First-principles data

| compound | symmetry | case | functional | remark | result |
|---|---|---|---|---|---|
| distorted form of the adsorbate-free c-TaN(100) surface | - | O atom (bonded to C, and to Ta of the surface; one of 2 alike) of intact adsorbed CO2, at a coverage of 0.65/nm² | r2SCAN+rVV10 | the thin slab distorts; the surface is metastable, as it has a lower form; a bond of the surface opens | bonded O–C distance 1.37 Å; adsorbate–substrate bond distance d(O–Ta) 1.97 Å; height z (z = 0 at the top heavy atom of the adsorbate-free surface) 1.4 Å |
| (-111)-oriented monoclinic ZrO2 after surface hydroxylation (4.5 × 10¹⁴ OH/cm² in bridging sites) | - | O atom (bonded to C, and to Zr of the surface) of intact adsorbed MeCHO, at a coverage of 0.75/nm² | r2SCAN+rVV10 | a bond of the surface opens | bonded O–C distance 1.36 Å; adsorbate–substrate bond distance d(O–Zr) 2.06 Å; height z (z = 0 at the top heavy atom of the adsorbate-free surface) 0.4 Å |
| (0001) surface of β-Si3N4 with NH2 and NH coverages of 6.0 and 6.0 nm⁻² | - | O atom (in C5H4F3O2, which has no bond to the surface; bonded to C; accepting 2 H bonds from N; one of 2 alike) of reacted trifluoroacetylacetone (enol) (split into C5H4F3O2 (with no bond to the surface) and H (on N)), at a coverage of 0.67/nm² | r2SCAN+rVV10 | other products may be lower | bonded O–C distance 1.25 Å; shortest accepted hydrogen-bond distance r(H···A) with N as donor 1.65 Å; height z (z = 0 at the top heavy atom of the adsorbate-free surface) 2.0 Å |
| hydroxylated anatase TiO2(001), with 4.7 terminal OH per nm² | - | O atom (bonded to C and Si; accepting an H bond from O) of intact adsorbed Si(nPr)(OMe)3, coverage 0.78 per nm² | r2SCAN+rVV10 | the real surface's full reconstruction is left out | bonded O–C distance 1.42 Å; bonded O–Si distance 1.66 Å; d(H···A) of the H-bond accepted from O 2.06 Å; height z (z = 0 at the top heavy atom of the adsorbate-free surface) 1.2 Å |
| pristine (0001) facet of α-phase Al2O3 | - | O atom (bonded to C and Ti, and to Al of the surface; one of 3 alike) of intact adsorbed Ti(OMe)4, at a coverage of 0.73/nm² | r2SCAN+rVV10 | - | bonded O–C distance 1.42 Å; bonded O–Ti distance 2.04 Å; adsorbate–substrate bond distance d(O–Al) 1.80 Å; height z (z = 0 at the top heavy atom of the adsorbate-free surface) 1.9 Å |
| F-terminated Si(100)-(2×1) (one F per dimer atom) | - | O atom (in CO2; bonded to C, and to Si of the surface) of reacted CO2 (inserted into a surface Si-Si bond), at a coverage of 0.85/nm² | r2SCAN+rVV10 | other products may be lower | bonded O–C distance 1.37 Å; adsorbate–substrate bond distance d(O–Si) 1.65 Å; height z (z = 0 at the top heavy atom of the adsorbate-free surface) -0.2 Å |
| bare (10-10) facet of hexagonal wurtzite ZnO | - | O atom (in C3H7O; bonded to C, and to 2 Zn of the surface) of the adsorbed product of the step Ti(OiPr)4 → Ti(OiPr)3* + OiPr*, at a coverage of 0.75/nm² | r2SCAN+rVV10 | the product may have lower forms | bonded O–C distance 1.43 Å; length of the shortest bond from oxygen to surface zinc 1.97 Å; maximum O–Zn bond distance to the substrate 2.06 Å; height z (z = 0 at the top heavy atom of the adsorbate-free surface) 1.4 Å |
| bare W(110) slab | - | O atom (in C5H7O2; bonded to C, and to 3 W of the surface) of the adsorbed product of the step Cu(acac)2 → Cu(acac)* + acac*, at a coverage of 0.88/nm² | r2SCAN+rVV10 | the product may have lower forms | bonded O–C distance 1.45 Å; length of the shortest bond from oxygen to surface tungsten 2.14 Å; maximum O–W bond distance to the substrate 2.35 Å; height z (z = 0 at the top heavy atom of the adsorbate-free surface) 1.5 Å |
| bare Mo(110) slab | - | O atom (bonded to C and Hf) of intact adsorbed Hf(OtBu)4, at a coverage of 0.65/nm² | r2SCAN+rVV10 | - | bonded O–C distance 1.42 Å; bonded O–Hf distance 1.94 Å; height z (z = 0 at the top heavy atom of the adsorbate-free surface) 3.8 Å |
| 4H-SiC | P63mc | Ga on Si's site next to interstitial O, 4H polytype, charge 0, Cs symmetry | RPBE at r2SCAN's lattice | - | bond length r(O–C) in the defect centre 1.367 Å |
| bare (100)-oriented germanium surface with asymmetric dimers in a primitive (2×2) pattern | - | O atom (in C5O5W; bonded to C; 5.1 Å above the adsorbate-free surface's top heavy atom) of reacted W(CO)6 (split into C5O5W (on Ge) and CO (on Ge)), at a coverage of 0.78/nm² | r2SCAN+rVV10 | other products may be lower | bonded O–C distance 1.15 Å |
| aminated monoclinic HfO2(001), with 3.8 bridging NH2 and 3.8 bridging OH per nm² | - | O atom (in CO2; bonded to C, and to Hf of the surface) of reacted CO2 (turned into CH2NO2 (with NH2 from the slab, on Hf)), coverage 0.95 per nm² | r2SCAN+rVV10 | the surface is metastable, as it has a lower form; other products may be lower | bonded O–C distance 1.25 Å; adsorbate–substrate bond distance d(O–Hf) 2.42 Å; height z (z = 0 at the top heavy atom of the adsorbate-free surface) 1.1 Å |
| dimerized (100) surface of Si0.5Ge0.5 with (2×1) periodicity and one hydrogen atom adsorbed on each dimer atom | - | O atom (in C4H10AlO; bonded to C and Al) of the adsorbed product of the step Si-H* + AlMe2(OiPr) → Si-AlMe(OiPr)* + CH4, at a coverage of 0.82/nm² | r2SCAN+rVV10 | one random arrangement of the alloy; the product may have lower forms | bonded O–C distance 1.42 Å; bonded O–Al distance 1.69 Å; height z (z = 0 at the top heavy atom of the adsorbate-free surface) 3.4 Å |
| bare Cu(111) slab | - | O atom (bonded to C and Ti) of intact adsorbed Ti(OiPr)4, at a coverage of 0.67/nm² | r2SCAN+rVV10 | - | bonded O–C distance 1.42 Å; bonded O–Ti distance 1.77 Å; height z (z = 0 at the top heavy atom of the adsorbate-free surface) 4.7 Å |
| Ru(0001)-(2×2) with 0.25 ML of O in hcp sites | - | O atom (bonded to C and Si, and to Ru of the surface; one of 2 alike) of intact adsorbed (3-aminopropyl)triethoxysilane, at a coverage of 0.57/nm² | r2SCAN+rVV10 | - | bonded O–C distance 1.44 Å; bonded O–Si distance 1.65 Å; adsorbate–substrate bond distance d(O–Ru) 2.51 Å; height z (z = 0 at the top heavy atom of the adsorbate-free surface) 1.4 Å |
| a-Si2N2O carrying 1.7 NH2, 3.4 OH and 3.4 NH groups per square nanometre | - | O atom (bonded to C, and to Si of the surface) of intact adsorbed hexafluoroacetylacetone (enol), at a coverage of 0.85/nm² | r2SCAN+rVV10 | one small patch, and a learned potential made the glass; the surface is metastable, as it has a lower form; at best metastable, as a reacted form is lower | bonded O–C distance 1.32 Å; adsorbate–substrate bond distance d(O–Si) 1.81 Å; height z (z = 0 at the top heavy atom of the adsorbate-free surface) -0.6 Å |